strontium acetylide-II, neutral native Sr interstitial, 24-atom cell, Sr-rich growth conditions
functional: LAK
remark: doubtful: it includes the strain energy of another functional's geometry
E_f: 3.86 eV

ordered In0.4Al0.6As0.4Sb0.6 in Cm, neutral As-on-In antisite (next to 4 Sb), 30-site supercell, all Δμ = 0 relative to the elemental phases
functional: r²SCAN
E_f: 1.45 eV

B3AlP4 in P-4m2, neutral P-on-B antisite (site 2 of 2), 32-atom cell, from the pure elements
functional: PBEsol+D3(BJ)
remark: doubtful: it includes the strain energy of another functional's geometry
E_f: 2.10 eV

Al2CuNi in P4/mmm, neutral Al-on-Ni antisite, 32-site supercell, all Δμ = 0 relative to the elemental phases
functional: AM05
remark: doubtful: it includes the strain energy of another functional's geometry
E_f: 2.29 eV

Ge2N4Si in P21/m, neutral Ge vacancy (site 1 of 2), 28-site supercell, all Δμ = 0 relative to the elemental phases
functional: PBE+D3(BJ)
remark: doubtful: it includes the strain energy of another functional's geometry
E_f: 9.16 eV

ordered GaAs0.25Sb0.75 in Amm2, neutral As-on-Sb antisite (site 2 of 2), 32-site supercell, all Δμ = 0 relative to the elemental phases
functional: PBEsol
remark: doubtful: it includes the strain energy of another functional's geometry
E_f: -0.20 eV

C6Si5Sn in P3m1, neutral native C interstitial, 48-site supercell, all Δμ = 0 relative to the elemental phases
functional: PBEsol
E_f: 5.58 eV

Ge7Si in Pmm2, neutral Ge vacancy (site 4 of 5), under +3% of biaxial strain in the (100) plane ({110} on the underlying cubic axes), 32-atom cell, Si-rich
functional: PBE+rVV10L
E_f: 3.13 eV